When a Hg atom occupying a Ga lattice site (Hg_Ga) in CuAu-type InGaAs₂ (ordered alloy, lowest-energy configuration for each charge state) is calculated with HSE (remark: not checked against measurements), the lowest principal value of the defect elastic dipole, q = -1, Fermi energy at the valence-band maximum (expansion positive) is 3.5 eV, the intermediate principal double-force moment of the defect (elastic dipole, positive = expansive), charge -1, Fermi level at the top of the valence band is 3.5 eV and the largest elastic dipole eigenvalue at charge -1, Fermi energy at the valence-band maximum (positive if the lattice expands) is 5.3 eV.

When Na migration by the vacancy mechanism in Mo2C (Pbcn) (on Mo's site, paired with a vacancy of Mo, axes a < c < b, rich limits set by the pure elements or spontaneous vacancies, ignoring other compounds) is calculated with PBEsol on r2SCAN geometries (remark: the same calculation in r2SCAN missed its lab check; diffusion in real samples may be far faster), the activation energy for diffusion including vacancy formation in the molybdenum-rich limit is 5.69 eV and the activation energy for diffusion including vacancy formation in the carbon-rich limit is 5.39 eV.

When a Pb atom occupying an Y lattice site (Pb_Y) in YAG (yttrium aluminium garnet) is calculated with r²SCAN, the QTAIM charge of the Pb atom with the defect in the +1 charge state is 2.14 e and the QTAIM charge of the Pb atom with the defect in the -1 charge state is 1.37 e.

When a Ga atom (bonded to 1 O at 1.86 Å, 1 Cl at 2.22 Å and 2 As at 2.41 to 2.42 Å; bonded to the added Cl; 0.8 Å into the GaAs from the interface) at a Ga dangling bond (backed by two As and one O) with added Cl (charge 0; 0.2 Å into the GaAs from the interface) in a stack of Ga-terminated GaAs(001) capped with Al₂O₃ is calculated with r2SCAN ΔSCF on HSE06 geometries (remark: atoms' shifts narrowly missed their lab check; one small model of the interface), the Ga 2p chemical shift relative to the same atom in the absence of the defect is 0.44 eV.

We ran r²SCAN on an O atom (bonded to 1 In, 1 Ga and 1 Zn at 1.82 to 2.18 Å) in amorphous 1:4:1 indium-gallium-zinc oxide (pristine, quenched model 5) (remark: such values missed their lab check; a learned potential made the glass) and found that its C_Q(¹⁷O) is 4.15 MHz and its quadrupolar asymmetry is 0.59.

When interstitial H near the interface of ZrO2/SiO2 on Si(001) (0.7 Å into the amorphous SiO2 from interface 2, the first interface of SiO2 with ZrO2, bonded to 1 O at charge +1, bonded to 2 Zr at charge -1, Fermi level at the VBM of Si, against H2 molecules) is calculated with HISS (remark: one site in one model; not checked against measurements), the E_f (q = +1) is -0.50 eV.

We ran HSE on an Y atom occupying a W lattice site (Y_W) in tungstenite (tungsten(IV) sulfide) (P6₃/mmc) (remark: a charge may not be stable; not checked against measurements) and found that its minimum stable charge state is -3 e.

We ran RPBE//r2SCAN+rVV10 on the ligand transfer O* + PCl3 → O-PCl2* + Cl*, which hands Cl to a top Ti atom (originally bonded to 5 O) on pristine rutile TiO₂(110) (periodic surface cell, 1.15 nm² in area) (remark: not checked against measurements; its electronic state is in doubt; other bonds change too; sensitive to the slab's thickness) and found that its E(product) − E(separated reactants) is 0.70 eV.

When a free-standing 4.8 nm thick (110) film of CuAl2 (I4/mcm) (45 atomic layers, both faces Al-terminated and cut 1.35 Å above the next Al layer) is calculated with r²SCAN, the N(EF) is 0.330 states/(eV atom).

We ran harmonic transition-state theory on rev-vdW-DF2 on the reaction Rh(CH2CHCH2)(CO)2* → Rh(CO)2* + CH2CHCH2* on Si-terminated MnP-type RhSi(011) (axes b < a < c) precovered with 7.6 Cl per nm² (slab area 1.58 × 10⁻¹⁴ cm² per cell) (remark: this method missed its lab check on clean surfaces' barriers; the layer rearranges into a higher form than its reference, and a lower one may exist; the barrier may be too high, as the path starts above the reactants' lowest state; may be too fast, as any rise to the separated fragments isn't counted) and found that its log10 of the forward rate constant in s⁻¹ at 200 °C is 7.0, its log10 of the forward rate constant in s⁻¹ at 300 °C is 8.3 and its log10 of the forward rate constant in s⁻¹ at 400 °C is 9.1.

When a Zr atom (bonded to 6 O at 2.04 to 2.31 Å; 2.5 Å from the defect's centre; 4.1 Å into the amorphous ZrO2 from the interface) at an O vacancy (charge +2; 5.6 Å into the amorphous ZrO2 from the interface) in a stack of all-amorphous ZrO₂-on-Al₂O₃ stack is calculated with PBEsol ΔSCF on HSE06 geometries (remark: atoms' shifts narrowly missed their lab check; one small model of the interface; includes a wider rearrangement of the stack), the Zr 3d chemical shift relative to the same atom in the absence of the defect is 0.14 eV, the Zr 3d initial-state shift referenced to the same atom without the defect is 0.09 eV and the final-state contribution to the Zr 3d core-level shift relative to the same atom without the defect is 0.05 eV.

When the reaction Hf(N(CH3)2)4* + H* → Hf(N(CH3)2)3* + HN(CH3)2* on Hf/N-terminated HfN(100) is calculated with RPBE//rev-vdW-DF2 (remark: the saddle is only one stage's, and another may be higher; a lower minimum lies just before the saddle; DFT didn't follow the whole path), the activation barrier with respect to the separately adsorbed reactants is 1.73 eV.

When the O atom (of those within 4 Å) whose 1s level changes most at an O vacancy (charge +2) in amorphous In-Ga-Zn oxide (In:Ga:Zn = 5:1:3) is calculated with r2SCAN ΔSCF (remark: not checked against measurements; a learned potential made the glass; some sites aren't minima in HSE06; some sites include a lasting rearrangement of the glass), the site-to-site variation (1σ) in the O 1s core-level shift across 27 sites is 0.40 eV.

We ran r²SCAN on the Σ5 (110)/(7-10)[001] asymmetric tilt grain boundary in bcc Fe (remark: r2SCAN probably overstates its magnetism) and found that its minimum Fe-Fe distance is 2.39 Å.

When an O atom (neighbours Ga at 1.85 Å (which has 4 O), Zn at 1.86 Å (4 O), In at 2.06 Å (5 O); 2.32 Å from the defect) at an O vacancy (charge +2; the missing O was bonded to 1 In, 2 Ga and 1 Zn; nearest metals In at 2.3 Å, Zn at 2.4 Å, Ga at 2.6 Å, Ga at 2.7 Å and Ga at 3.1 Å) in amorphous 3:2:1 indium-gallium-zinc oxide is calculated with r²SCAN (remark: not checked against measurements; a learned potential made the glass; without the cell's charged background, about 0.2 eV higher per unit of positive charge; with the core hole its sign may differ), the initial-state oxygen 1s core-electron binding energy minus its mean value in the film without defects is 0.59 eV and the ΔEB(O 1s, initial state) with respect to the same site in the defect-free cell is 0.54 eV.

We ran PBEsol on r2SCAN geometries on a recoiling N atom in Si3N4 (β-Si3N4 structure, on a threefold axis, bonded to 3 Si, 182-atom cell at 0 K, kicked along [-0.96 1 -0.04 0.97], 15° from pointing at a bonded neighbour, on a line that passes 0.5 Å from the Si atom 1.7 Å ahead, one trajectory after a recoil of 42.8 eV) (remark: not checked against measurements) and found that its trajectory maximum of E_pot − E_pot(perfect crystal) is 32.01 eV.

We ran r2SCAN+rVV10 on rev-vdW-DF2 geometries on an ordered monolayer of the alkene C8H3F5 (Si-H* + R-CH=CH2 → Si-CH2CH2R*, R = pentafluorophenyl) on H–Si(111) (one H on each surface Si) (molecules packed at 2.61 per nm², 1 to a cell) (remark: not checked against measurements) and found that its SAM formation energy per molecule vs the unfunctionalized surface and gas-phase precursor (negative if exothermic) is -1.72 eV.

We ran rev-vdW-DF2 on the band of the twist of NH2 bonded to Mo and N (mixed with the rock of NH2 bonded to Mo and N; one mode per cell) at the reacting site after the step N2H4 → NHNH2* + H* (N2H4 dissociates at a bond to H) on Mo(110) bearing 0.5 ML O at threefold hollow sites in a (2×1) arrangement (computational cell 1.1 nm² in area) (remark: such values missed their lab check in r2SCAN+rVV10; the product may have lower forms) and found that its vibrational frequency in the harmonic approximation is 1207 1/cm.

We ran r2SCAN+rVV10 on monoclinic (P21/c) ZrO2 with La on 3.12% of the cation sites, Sc on 3.12% of the cation sites and compensating vacancies on 1.56% of the O sites (stress-free, one quasi-random Zr30LaScO63 cell) (remark: not checked against measurements) and found that its average ion-clamped dielectric constant ε∞ is 4.85.

We ran LAK on r2SCAN geometries on an O atom (bonded to 1 In and 2 Zn; 3.90 Å from the defect) at interstitial H (charge -1; as a hydroxyl; nearest metals Zn at 2.4 Å, Zn at 2.4 Å, Zn at 2.7 Å, Zn at 2.8 Å and Zn at 2.9 Å) in amorphous InZnO_x (In/Zn = 1/3) (remark: such values missed their lab check; a learned potential made the glass; it may ionize in a larger cell; metals trap two of the electrons, and in HSE06 such forms are almost never as stable as charge +1; includes a lasting rearrangement of the glass) and found that its C_Q(¹⁷O) is 4.15 MHz.

When the removal of one surface atom as SiBr(g) on initially bare 4H-SiC(11-20), after adsorbing 1.9 Br per nm² (1.07 nm² cell) is calculated with HSE06//r2SCAN+rVV10 (remark: not checked against measurements; an upper bound), the removal energy at the easiest site found, with any ligands taken from the surface is 8.55 eV.

When a single sodium adatom on a bare GaN(101̄0) surface is calculated with transition-state theory on HSE06//r2SCAN+rVV10 (remark: the same calculation in r2SCAN+rVV10 missed its lab check on barriers; the prefactor is assumed, and may be tenfold off; only a scale, as the barrier is under 3 kT), the k_hop per path along the easiest direction (T = 400 °C) is 8.4e+11 s⁻¹.

When WSi₂ (tungsten silicide) (I4/mmm) (0.2 at.% W-rich) is calculated with r2SCAN + transition-state theory with r2SCAN vibrations (remark: this method missed its lab check on diffusion in compounds; may not be converged with the cell's size; a lower path may exist), the local Arrhenius slope −kB ∂ln D/∂(1/T) at 300 °C for net-transport, non-tracer D of Si within the basal plane is 1.33 eV, the log10 D of Si (D in cm²/s, net transport, not tracer) at 100 °C, perpendicular to the c axis is -20.5, the log10 D of Si (D in cm²/s, net transport, not tracer) at 300 °C, perpendicular to the c axis is -14.3, the log10 D of Si (D in cm²/s, net transport, not tracer) at 400 °C, perpendicular to the c axis is -12.5, the D0,⟂c(Si), net-transport diffusion coefficient, not tracer is 0.002 cm²/s and the Va of basal-plane D_Si (net-transport diffusivity, not tracer) is 0.61 atomic volumes.

When the aqueous conversion of [Cr(C2H5O7P2)(OH)(H2O)3]⁻ (octahedral, quartet, ligand bound by 2 phosphoryl O, protonated at alcohol O and phosphoryl O) to [Cr(C2H4O7P2)(H2O)4]⁻ (octahedral, quartet, ligand bound by 2 phosphoryl O, protonated at alcohol O) (balanced by liquid water; ligand, in any protonation state: 1-hydroxyethane-1,1-diphosphonate) is calculated with r2SCAN-D4/SMD//B3LYP-D4 with no outer waters (remark: not checked against measurements), the ΔG°(25 °C) is 4.3 kJ mol⁻¹.